{"formula": "MgZnO2", "sg": "Pmc2_1", "case": "Y_{Mg}, ordered phase of the alloy", "xc": "DFT-HSE06", "nearest-neighbour Y–O distance, charge state +1 [Å]": 2.12, "off-centre displacement of the Y atom at charge +1 [Å]": 0.09}